{"compound": "YAlN2", "space_group": "C2/m", "method": "HSE06@PBE", "calculated minimum direct energy gap [eV]": 2.790}
{"compound": "intermetallic ScCoZn", "space_group": "Imma", "system": "(100) biaxial strain, ε = +1%", "method": "DFT-PBEsol", "electronic DOS in a window of about ±0.2 eV centered on the Fermi energy [states/eV per atom]": 0.686, "energy relative to the unstrained structure [meV per atom]": 1.806, "mean in-plane normal stress in the tension-positive convention [GPa]": 2.099}
{"compound": "CdIn2SnAs3P", "space_group": "Cc", "method": "PET-OMAD-S (machine-learned potential)", "polycrystalline shear modulus in the Voigt-Reuss-Hill approximation [GPa]": 24.93, "Young's modulus (Voigt–Reuss–Hill average) [GPa]": 64.96, "maximum phonon frequency at Γ (simulation cell) [cm⁻¹]": 309.5, "relative energy taking the Cm atomic ordering with 67% unlike-species pairs as zero [meV per atom]": 9.957, "Hill-averaged Poisson ratio": 0.303, "longitudinal wave speed cL in a polycrystal [km s⁻¹]": 4.029}
{"compound": "BAl2N2As", "space_group": "P3m1", "method": "DFT-PBEsol", "mh* (harmonic average over directions) [m0]": 0.325, "polycrystalline shear modulus in the Voigt-Reuss-Hill approximation [GPa]": 108.3, "Young's modulus (Voigt–Reuss–Hill average) [GPa]": 267.3, "C11 [GPa]": 352.1, "C12 [GPa]": 94.99}
{"compound": "Ge2Ga2S5", "space_group": "P-3m1", "method": "HSE03", "calculated VBM–CBM gap [eV]": 0.00}
{"compound": "Mg2Y2O5", "space_group": "P63/mmc", "method": "hybrid DFT (HSE06)", "remark": "doubtful", "mh* (harmonic average over directions) [m0]": 1.443}
{"compound": "intermetallic AgIn", "space_group": "P6/mmm", "method": "SCAN", "E_form [eV/atom]": -0.02}
{"compound": "intermetallic VZnCd2", "space_group": "P4/mmm", "method": "DFT-PBEsol", "average volume per atom [Å³/atom]": 16.6}
{"compound": "titanium palladium gallium antimonide (Ti2Pd2GaSb)", "space_group": "Ama2", "method": "PET-OMat-S (machine-learned potential)", "polycrystalline shear modulus in the Voigt-Reuss-Hill approximation [GPa]": 51.08, "Young's modulus (Voigt–Reuss–Hill average) [GPa]": 134.9, "maximum phonon frequency at Γ (simulation cell) [cm⁻¹]": 277.2, "energy per atom referenced to the I-42d atomic arrangement [meV per atom]": -0.590, "Hill-averaged Poisson ratio": 0.321, "longitudinal wave speed cL in a polycrystal [km s⁻¹]": 5.141}
{"compound": "Ti2Fe2RhPdAl2", "space_group": "P-4m2", "method": "mBEEF", "magnetic moment per atom [μB per atom]": 0.12}
{"compound": "Nb6GaBi", "space_group": "Pm-3", "method": "AM05", "remark": "doubtful: the average over energy may be far from the value at the Fermi level itself, and can even change the other way", "electronic DOS in a window of about ±0.2 eV centered on the Fermi energy [states/eV per atom]": 1.432}
{"compound": "rutile WO2", "space_group": "P42/mnm", "system": "1.5 GPa", "method": "DFT (LDA)", "electronic DOS in a window of about ±0.2 eV centered on the Fermi energy [states/eV per atom]": 0.274}